Relaxed structures from a DFT study of the aqueous cleavage of the Ga-N bond of GaCl2(H2O)-NHGa(OH)2(H2O) (a cluster model of GaN) by OH⁻; 3 further explicit waters, hydrolysis

They can include metastable forms and fragments. Learned potentials proposed many of the starting structures.

The reactants' complex (2 Cl, 2 Ga, 14 H, 1 N and 8 O atoms, charge -1, singlet), relaxed in B3LYP-D4 in a continuum of water:
27
pbc="F F F"
O -1.529 1.706 -1.169
Ga 0.089 0.956 -1.701
O 0.853 1.794 -3.164
O -0.193 -0.875 -1.938
N 1.443 1.066 -0.269
Ga 0.909 1.591 1.538
O -0.277 0.423 2.316
Cl 0.091 3.663 1.391
Cl 2.733 1.591 2.817
O 0.401 -2.112 1.857
O -1.66 -2.217 -0.062
O -2.619 0.25 0.842
O 1.904 -2.024 -0.503
H -1.42 2.624 -0.878
H 0.189 2.012 -3.835
H 0.189 -1.169 2.117
H -0.344 -1.118 -2.863
H 2.184 1.703 -0.581
H -1.147 0.417 1.848
H -1.16 -1.77 -0.79
H 1.881 0.135 -0.209
H 0.514 -2.608 2.68
H -0.987 -2.334 0.643
H -2.276 0.816 0.102
H -2.406 -0.666 0.548
H 1.18 -1.729 -1.102
H 1.459 -2.126 0.365

The products' complex (2 Cl, 2 Ga, 14 H, 1 N and 8 O atoms, charge -1, singlet), relaxed in B3LYP-D4 in a continuum of water:
27
pbc="F F F"
O -1.785 -1.594 -1.6
Ga -0.952 -1.672 0.056
O 0.894 -1.399 -0.045
O -1.405 -3.229 0.937
N -1.685 -0.071 0.964
Ga 0.994 2.373 0.225
O 1.581 0.945 1.24
Cl 2.54 2.828 -1.357
Cl 0.868 4.116 1.612
O 1.96 -0.334 -2.305
O -0.022 0.512 3.354
O -0.668 2.154 -0.544
O -0.644 0.556 -2.859
H -1.62 -2.387 -2.131
H 1.391 -2.169 0.268
H 2.346 0.513 -2.023
H -0.876 -3.353 1.739
H -1.283 0.042 1.91
H 1.393 0.094 0.775
H 0.632 0.695 2.623
H -2.704 -0.113 1.051
H 1.606 -0.74 -1.471
H 0.321 -0.272 3.808
H -0.631 1.652 -1.391
H -1.434 0.788 0.429
H 0.3 0.282 -2.807
H -1.12 -0.216 -2.461
